Calculated properties

At the r²SCAN on r²SCAN+rVV10 geometries level, one Ne atom in LaAlO3 with an amorphous structure (remark: not checked against measurements; a learned potential made the glass; in some cells a structure isn't fully relaxed, or a lower site may be missing) shows a solution energy at the lowest site (from the free gas, negative if bound, median over 5 cells) of 0.40 eV. At the transition-state theory on r²SCAN+rVV10 level, one He atom in amorphous hydrogenated silicon-rich nitride (SiN:H) with 13 atomic percent hydrogen (simulation cell Si52N56H16) (at one cell's bottleneck, in a ring of 5 Si and 5 N atoms, centred 1.08 Å from the nearest atom of the undisturbed glass, closest contact He to H 1.72 Å) (remark: not checked against measurements; the glass is a bond-switching model; uncertain by an order of magnitude or more; a real film may be far more permeable) shows a log10 of the permeability in mol/(m s Pa) (that cell's, dilute gas, 25 °C) of -43.1, a log10 of the permeability in mol/(m s Pa) (that cell's, dilute gas, 200 °C) of -32.1 and a log10 of the permeability in mol/(m s Pa) (that cell's, dilute gas, 400 °C) of -26.6. According to HSE06 hybrid DFT, La,H-codoped t-Hf0.5Zr0.5O2 (P42/nmc) with 6.25% La on the cation sublattice and 3.12% H on the anion sublattice (zero stress, one Hf15Zr15La2O62H2 special quasirandom structure (SQS)) (remark: not checked against measurements; the tetragonal cell is distorted, and is tetragonal only on average) has a mean optical permittivity of 4.58. According to HISS, the v_{O}-v_{O} complex in low quartz (silicon(IV) oxide) (spin state with total moment 0 μB for defect charge +2 and 1 μB for defect charge +1) (remark: one charge is never the lowest (negative U); an unsure charge correction; such values missed their lab check) has an emission width at 0 K (hole capture at charge +1) of 0.68 eV. At the harmonic transition-state theory on rev-vdW-DF2 level, *BH3 → *BH2 + *H on Mo(321) predosed with chlorine to 7.2 atoms nm⁻² (lateral cell area: 1.11 nm²) (remark: this method missed its lab check on clean surfaces' barriers; the layer rearranges into a higher form than its reference, and a lower one may exist; any barrier to entering the layer is left out) shows a log10 of the reaction probability per collision from the gas (300 °C, if the layer doesn't block it) of 0.0. At the HSE06 hybrid DFT level, S_{O} in hafnium zirconate (HfZrO4) in #7 (2Hf+1Zr-coordinated O site (mean 2.11 Å), net spin polarization 1 μB in the +1 charge state and 0 μB in the 0 charge state) (remark: one charge is never the lowest (negative U); the host also self-traps holes; such barriers missed their lab check, and real ones can be far lower) shows a classical capture barrier from the configuration-coordinate curves (hole capture at charge 0) of 0.13 eV and a Marcus capture barrier (hole capture at charge 0) of 0.08 eV. At the r²SCAN+rVV10 level, a near-interface Ga dangling bond with three N back-bonds at SiO2 on both polar faces of Al0.25Ga0.75N (0.6 Å into the Al0.25Ga0.75N from interface 1, the metal face, (0001), of Al0.25Ga0.75N against SiO2, total charge 0, reaction: Ga• + HCl → Ga-Cl + H) (remark: one path at one site in one model; may include a change elsewhere in the stack; not checked against measurements) shows a reaction energy from separated reactants to separated products of -0.22 eV. According to DFT-LDA, BaTiO3 in the perovskite structure with 2 La and 2 Ga substituting for Ba and Ti, respectively, per 8 f.u. (one quasirandom supercell, relaxed to zero stress, Cm, pseudocubic axes chosen so that a ≤ b ≤ c) (remark: not checked against measurements; the cell is polar, so this may be a frozen ferroelectric's response; includes local shifts around the defects) has an ionic polarization from formal charges of 8.7 μC/cm². At the r2SCAN meta-GGA level, the recoil ejection of SiH from the surface of bare p(2×2) buckled-dimer (100) surface of silicon modified by adding 6.8 hydrogen atoms per square nanometer (COM kick to SiH along the outward normal, 3 Si-Si bonds to slab, group's Si at depth 1.40 Å from topmost atom, A_cell = 1.18 nm², T = 0 K) (remark: Bader's method divides the host's own bonds unreliably) shows a Bader charge of the kicked Si (before the kick) of 0.60 e and a mean Bader charge of the Si bonded to it (before the kick) of 0.22 e. At the HSE06 on r²SCAN+rVV10 geometries level, V_O at the 180° (010) DW in polar o-phase ZrO2 (Pca2_1) (4-coordinate O site, defect at (0.25, 0.25, 0.25) of the nonpolar prototype cell, charge state 0, one per 54 Å² of a wall that preserves the tetragonal pattern and polar-layer registry) (remark: not checked against measurements) shows a binding energy to the wall (positive if they attract) of -0.014 eV and a size of its energy difference between the two domains of 0.003 eV. At the r²SCAN+rVV10 level, monoclinic P21/c ZrO2 co-doped with Si (3.12%) and Ti (3.12%) on the cation sublattice (zero stress, one Zr30SiTiO64 special quasirandom structure (SQS)) (remark: not checked against measurements) shows a computed band gap (counting any defect levels) of 3.50 eV. At the PW6B95-D3(BJ)//ωB97X-D3(BJ) level, the ligand-exchange pathway from WOF4 + Al(C2H5)3 to WO(C2H5)F3 + Al(C2H5)2F in the gas phase (remark: not checked against measurements) shows a transition-state enthalpy at 298 K (relative to the separated reactants, singlet path, step 1 of 2) of -40.5 kJ/mol. At the PBE0-D3(BJ)/SMD//B3LYP-D4 level, Si–O bond cleavage in the silicon oxynitride cluster model Si(NH2)2(OH)-OSiH3 by H2F3⁻ in aqueous solution (with 3 extra explicit water molecules and 1 M etchant, via an associative route) (remark: this method missed its lab check; probably overstates the barrier, as another protonated group would leave first) shows a Gibbs energy barrier at 25 °C (largest rise from the reactants or any minimum reached first) of 87.1 kJ/mol and a log10 of the Eyring rate per bond in s⁻¹ (25 °C, 1 mol/L of etchant) of -2.5. According to ωB97M-V/SMD//B3LYP-D4, the aqueous cleavage of the Si-H bond of SiH(SiH3)F-H (a cluster model of silicon) by F⁻ (3 further explicit waters, etchant at 1 mol/L, associative path) (remark: this method missed its lab check) has an electronic energy of the reactant complex relative to the separated reactants of -27.5 kJ/mol, an electronic energy of the intermediate relative to the separated reactants (adduct) of -69.5 kJ/mol, an electronic energy of the second transition state relative to the separated reactants (Si-H breaks and H transfer) of 39.2 kJ/mol and an electronic energy of the product complex relative to the separated reactants of -125.9 kJ/mol. At the r2SCAN meta-GGA level, a Zn atom (neighbours O at 1.95, 1.97, 2.04 and 2.05 Å; nearest metal Zn at 2.84 Å; 6.15 Å from the defect) at an O vacancy holding one H (charge 0; as H on metal; the missing O was bonded to 1 In and 2 Zn; nearest metals Zn at 1.8 Å, Zn at 1.9 Å, In at 2.5 Å, Zn at 2.8 Å and In at 3.0 Å) in amorphous phase of In-Ga-Zn-O with 1:1:4 cation stoichiometry (remark: a learned potential made the glass; this form is never the stable one in HSE06) shows a net s spin on the atom (in its PAW sphere) of 0.002 electrons, a net p spin on the atom (in its PAW sphere) of 0.002 electrons and a net d spin on the atom (in its PAW sphere) of 0.001 electrons. According to HSE06 hybrid DFT, Mg on Cu's site next to a vacancy of Cu in Cu2O in Pn-3m (in its lowest form at each charge) (remark: not checked against measurements) has a lowest principal value of the elastic dipole (positive if it expands the crystal) (charge 0) of -16.9 eV, a middle principal value of the elastic dipole (positive if it expands the crystal) (charge 0) of -11.9 eV and a highest principal value of the elastic dipole (positive if it expands the crystal) (charge 0) of -10.5 eV.